Calculations on the gas-phase dissociation BF(NH2)2 → B(NH2)2 + F with ωB97M-V//ωB97X-D3(BJ) (remark: not checked against measurements) yield a ΔE_diss(0 K) of 7.27 eV.
Calculations on interstitial H near the interface of amorphous Al2O3 on amorphous InGa3Zn2O8 (1.4 Å into the amorphous InGa3Zn2O8 from interface 2, bonded to 1 O at charge +1, bonded to 2 Ga at charge -1) with r²SCAN (remark: one site in one model; a metastable level in HSE06; the glass itself may hold the carrier; the same calculation in HSE06 missed its lab check) yield a (0/-1) charge transition level above the VBM of amorphous InGa3Zn2O8 of 1.09 eV.
With r²SCAN, we obtain for an In atom (bonded to 5 O and 1 H; to 5 O without the defect; 1.98 Å from the defect) at an O vacancy holding one H (charge +1; as H on metal; the missing O was bonded to 4 In; nearest metals In at 2.2 Å, In at 2.3 Å, In at 2.5 Å, In at 2.7 Å and Zn at 2.9 Å) in amorphous In-Zn oxide (In:Zn = 5:1) (remark: not checked against measurements; a learned potential made the glass; without the cell's charged background, about 0.2 eV higher per unit of positive charge; with the core hole its sign may differ) an initial-state contribution to the In 1s binding energy shift from the average over In atoms in the defect-free film of 0.51 eV and an initial-state indium 1s core-electron binding energy minus that of the same atom without the defect of 0.49 eV.
With ωB97M-V//ωB97X-D3(BJ), we obtain for gaseous GeO2 (name: germanium dioxide) (remark: not checked against measurements) an adiabatic ionisation energy of 11.89 eV, a vertical electron affinity (VEA) of 1.15 eV, an adiabatic electron affinity E_ea of 2.13 eV and a vertical detachment energy of the anion of 3.10 eV.
Calculations on rutile TiO2 with 1 Sn for Ti in 8 formula units ((101) film clamped to the lattice of SnO2, space group P1) with GGA-PBEsol (remark: not checked against measurements; for one orientation of the dopants) yield a strain energy with respect to the stress-free structure of 82.8 meV per formula unit, a mean in-plane stress (positive for tension) of 8.8 GPa, an in-plane strain imposed via the basal lattice parameter (positive = tensile) of 3.17 % and an in-plane epitaxial strain applied through c (positive for tension) of 7.99 %.
Calculations on gaseous PtCl2(CO)2 with ωB97X-D3(BJ) yield an electric dipole moment of 5.68 D.
Calculations on the reaction Mg (adatom) + Al (top layer) → Mg (top layer) + Al (adatom) (an adatom's exchange into the top layer) on bare AlN(10-10) surface (1.23 nm² slab cell) with rev-vdW-DF2//r2SCAN+rVV10 (remark: not checked against measurements) yield an activation barrier from an intermediate of 1.63 eV and an activation energy for the back reaction of 1.15 eV.
Calculations on the reaction COOH* → COH* + O* on Ir(211) with r2SCAN+rVV10//rev-vdW-DF2 (remark: not checked against measurements) yield a reaction energy for separately adsorbed reactants and products of -0.18 eV.